DFT results

With HSE06, we obtain for interstitial oxygen near the interface between amorphous ZrO₂ and the underlying amorphous Al₂O₃ (5.5 Å into the amorphous Al2O3 from interface 1, bonded to 2 Al + 1 O at charge 0, bonded to 4 Al at charge -2) (remark: one site in one model) a net spin magnetic moment in charge state -1 of 1 μB, a distance from the O atom to its nearest bonded neighbor, Al, in the -1 charge state of 1.789 angstrom, a partial charge of the oxygen atom from intrinsic atomic orbitals, charge state -1 of -0.73 e and a peak single-atom spin from Hirshfeld population analysis, on O, in the -1 charge state of 0.57 μB.